{"formula": "Te-doped t-ZrO2 (P42/nmc, 3.12% Te on cation sites)", "case": "stress-free, Zr31TeO64 SQS supercell, one configuration", "xc": "r2SCAN+rVV10", "average Born effective charge of Te [e]": 5.65, "average Born effective charge of Zr [e]": 5.46, "average Born effective charge of O [e]": -2.74}